formula	system	method	remark	ΔG° at 25 °C [kJ/mol]
aqueous conversion of [Fe(C2H7O7P2)(H2O)4]²⁺ (octahedral, sextet, ligand bound by 2 phosphoryl O, protonated at alcohol O and phosphoryl O ×3) to [Fe(C2H7O7P2)(H2O)5]²⁺ (octahedral, sextet, ligand bound by 1 phosphoryl O, protonated at alcohol O and phosphoryl O ×3)	balanced by liquid water; ligand, in any protonation state: 1-hydroxyethane-1,1-diphosphonate	LC-ωPBE-D3(BJ)/SMD//B3LYP-D4 with no outer waters	not checked against measurements	9.9
aqueous conversion of [Sr(C5H7O2)(H2O)6]⁺ (dodecahedral, singlet, ligand bound by 2 carbonyl O) to [Sr(C5H7O2)(H2O)5]⁺ (pentagonal bipyramidal, singlet, ligand bound by 2 carbonyl O)	balanced by liquid water; ligand, in any protonation state: acetylacetonate	ωB97M-V/SMD//B3LYP-D4 with no outer waters	not checked against measurements	5.8
aqueous conversion of [Ge(HO2)2(OH)2(H2O)] (trigonal bipyramidal, singlet, ligand bound by 2 O, protonated at O ×2) to [Ge(HO2)2(OH)2] (tetrahedral, singlet, ligand bound by 2 O, protonated at O ×2)	balanced by liquid water; ligand, in any protonation state: peroxide	r²SCAN-D4/SMD//B3LYP-D4 with no outer waters	not checked against measurements	-2.1
aqueous conversion of [MoO2(C7H5O3)(OH)(H2O)] (distorted octahedral, singlet, ligand bound by 1 carboxyl O and 1 phenolic O, protonated at carboxyl O) to [MoO2(C7H5O3)(OH)] (trigonal bipyramidal, singlet, ligand bound by 1 carboxyl O and 1 phenolic O, protonated at carboxyl O)	balanced by liquid water; ligand, in any protonation state: salicylate	PBE0-D3(BJ)/SMD//B3LYP-D4 with no outer waters	not checked against measurements	-0.1
aqueous conversion of [Co(C2H6O7P2)(H2O)4] (octahedral, quartet, ligand bound by 2 phosphoryl O, protonated at alcohol O and phosphoryl O ×2) to [Co(C2H6O7P2)(H2O)3] (octahedral, quartet, ligand bound by 1 alcohol OH and 2 phosphoryl O, protonated at coordinated alcohol O and phosphoryl O ×2)	balanced by liquid water; ligand, in any protonation state: 1-hydroxyethane-1,1-diphosphonate	ωB97M-V/SMD//B3LYP-D4 with no outer waters	not checked against measurements	3.7
aqueous conversion of [Zr(C2H5O7P2)(OH)(H2O)4] (dodecahedral, singlet, ligand bound by 3 phosphoryl O, protonated at alcohol O and phosphoryl O) to [Zr(C2H6O7P2)(OH)2(H2O)2] (octahedral, singlet, ligand bound by 2 phosphoryl O, protonated at alcohol O and phosphoryl O ×2)	balanced by liquid water; ligand, in any protonation state: 1-hydroxyethane-1,1-diphosphonate	ωB97M-V/SMD//B3LYP-D4 with no outer waters	not checked against measurements	-8.3
aqueous conversion of [In(HS)(H2O)5]²⁺ (distorted octahedral, singlet) to [In(HS)(H2O)4]²⁺ (trigonal bipyramidal, singlet)	balanced by liquid water; ligand, in any protonation state: sulfide	LC-ωPBE-D3(BJ)/SMD//B3LYP-D4 with no outer waters	not checked against measurements	17.9
aqueous conversion of H3P2O7⁻ (singlet, protonated at phosphoryl O ×3) to H3P2O7⁻ (singlet, closed by a hydrogen bond from an acidic OH to another of its oxygens, protonated at phosphoryl O ×3)	ligand, in any protonation state: pyrophosphate	LC-ωPBE-D3(BJ)/SMD//B3LYP-D4 with no outer waters	not checked against measurements	-12.9
the aqueous conversion of [Fe(C2O4)(H2O)4] (octahedral, quintet, ligand bound by 2 carboxyl O) to [Fe(C2O4)(H2O)5] (pentagonal bipyramidal, quintet, ligand bound by 2 carboxyl O)	balanced by liquid water; ligand, in any protonation state: oxalate	PBE0-D3(BJ)/SMD//B3LYP-D4 with no outer waters	not checked against measurements	30.6
aqueous conversion of [Cu(C10H12N2O8)]²⁻ (distorted octahedral, doublet, ligand bound by 2 amine N and 4 carboxyl O) to [Cu(C10H12N2O8)(H2O)]²⁻ (square pyramidal, doublet, ligand bound by 2 amine N and 2 carboxyl O)	balanced by liquid water; ligand, in any protonation state: ethylenediaminetetraacetate	r²SCAN-D4/SMD//B3LYP-D4 with no outer waters	not checked against measurements	18.4
the aqueous conversion of [La(C2H4NO2)(H2O)8]²⁺ (tricapped trigonal prismatic, singlet, ligand bound by 1 carboxyl O) to [La(C2H4NO2)(H2O)6]²⁺ (dodecahedral, singlet, ligand bound by 1 amine N and 1 carboxyl O)	balanced by liquid water; ligand, in any protonation state: glycinate	PBE0-D3(BJ)/SMD//B3LYP-D4 with no outer waters	not checked against measurements	-10.4
aqueous conversion of [Mn(H2O)6]²⁺ (octahedral, sextet) to [Mn(H2O)7]²⁺ (capped trigonal prismatic, sextet)	balanced with H2O(l)	ωB97M-V/SMD//B3LYP-D4 with no outer waters	not checked against measurements	15.7
the aqueous conversion of [ZnF(H2O)5]⁺ (octahedral, singlet) to [ZnF(H2O)4]⁺ (trigonal bipyramidal, singlet)	balanced by liquid water	LC-ωPBE-D3(BJ)/SMD//B3LYP-D4 with no outer waters	not checked against measurements	-1.5
aqueous conversion of [TiO(C4H6O6)(H2O)4]²⁺ (distorted octahedral, singlet, ligand bound by 1 carboxyl O, protonated at alcohol O ×2 and carboxyl O ×2) to [TiO(C4H6O6)(H2O)3]²⁺ (octahedral, singlet, ligand bound by 1 alcohol OH and 1 carboxyl O, protonated at alcohol O, carboxyl O ×2 and coordinated alcohol O)	balanced by liquid water; ligand, in any protonation state: L-tartrate	r²SCAN-D4/SMD//B3LYP-D4 with no outer waters	not checked against measurements	-3.8
aqueous conversion of [Ga(C7H5O2)(H2O)5]²⁺ (octahedral, singlet, ligand bound by 1 carboxyl O) to [Ga(C7H5O2)(H2O)4]²⁺ (octahedral, singlet, ligand bound by 2 carboxyl O)	balanced by liquid water; ligand, in any protonation state: benzoate	LC-ωPBE-D3(BJ)/SMD//B3LYP-D4 with no outer waters	not checked against measurements	15.5
aqueous conversion of [NbOF3(OH)(H2O)]⁻ (distorted octahedral, singlet) to [NbOF3(OH)]⁻ (square pyramidal, singlet)	balanced with H2O(l)	PBE0-D3(BJ)/SMD//B3LYP-D4 with no outer waters	not checked against measurements	1.1
aqueous conversion of [Co(NH3)5(H2O)]²⁺ (octahedral, quartet) to [Co(NH3)5]²⁺ (trigonal bipyramidal, quartet)	balanced with H2O(l)	PBE0-D3(BJ)/SMD//B3LYP-D4 with no outer waters	not checked against measurements	6.3
aqueous conversion of [Zn(C2H7O7P2)(H2O)4]⁺ (octahedral, singlet, ligand bound by 2 phosphoryl O, protonated at alcohol O and phosphoryl O ×3) to [Zn(C2H7O7P2)(H2O)5]⁺ (octahedral, singlet, ligand bound by 1 phosphoryl O, protonated at alcohol O and phosphoryl O ×3)	balanced by liquid water; ligand, in any protonation state: 1-hydroxyethane-1,1-diphosphonate	ωB97M-V/SMD//B3LYP-D4 with 12 explicit outer waters and a learned potential's vibrations	not checked against measurements; unsure by about 10 kJ/mol	1.0
aqueous conversion of [Sb(C6H6O7)(OH)] (distorted seesaw, singlet, ligand bound by 1 alcohol O and 2 carboxyl O, protonated at carboxyl O ×2) to [Sb(C6H5O7)(H2O)] (seesaw, singlet, ligand bound by 1 alcohol O and 2 carboxyl O, protonated at carboxyl O)	balanced by liquid water; ligand, in any protonation state: citrate	ωB97M-V/SMD//B3LYP-D4 with no outer waters	not checked against measurements	8.4
the aqueous conversion of [Ni(C6H4O2)(OH)(H2O)3]⁻ (octahedral, triplet, ligand bound by 2 phenolic O) to [Ni(C6H4O2)(OH)(H2O)]⁻ (tetrahedral, triplet, ligand bound by 2 phenolic O)	balanced by liquid water; ligand, in any protonation state: catecholate	PBE0-D3(BJ)/SMD//B3LYP-D4 with no outer waters	not checked against measurements	1.6
aqueous conversion of [Cu(NH2OH)(H2O)3]⁺ (roughly seesaw, singlet, ligand bound by 1 amine N, protonated at O on N) to [Cu(NH2OH)(H2O)2]⁺ (T-shaped, singlet, ligand bound by 1 amine N, protonated at O on N)	balanced by liquid water; ligand, in any protonation state: hydroxylamine	r²SCAN-D4/SMD//B3LYP-D4 with no outer waters	not checked against measurements	-2.3
the aqueous conversion of [Ce(HO2)(OH)(H2O)5]⁺ (distorted dodecahedral, doublet, ligand bound by 1 O and 1 OH, protonated at coordinated O) to [Ce(HO2)(OH)(H2O)4]⁺ (pentagonal bipyramidal, doublet, ligand bound by 1 O and 1 OH, protonated at coordinated O)	balanced by liquid water; ligand, in any protonation state: peroxide	LC-ωPBE-D3(BJ)/SMD//B3LYP-D4 with no outer waters	not checked against measurements	-14.1
aqueous conversion of [Hf(HO2)(OH)(H2O)5]²⁺ (dodecahedral, singlet, ligand bound by 1 O and 1 OH, protonated at coordinated O) to [Hf(HO2)(OH)(H2O)4]²⁺ (pentagonal bipyramidal, singlet, ligand bound by 1 O and 1 OH, protonated at coordinated O)	balanced by liquid water; ligand, in any protonation state: peroxide	ωB97M-V/SMD//B3LYP-D4 with 12 explicit outer waters and a learned potential's vibrations	not checked against measurements; unsure by about 10 kJ/mol	1.0
the aqueous conversion of [MoOCl2(OH)(H2O)2] (distorted octahedral, doublet) to [MoOCl2(OH)(H2O)] (trigonal bipyramidal, doublet)	balanced by liquid water	r²SCAN-D4/SMD//B3LYP-D4 with no outer waters	not checked against measurements	2.9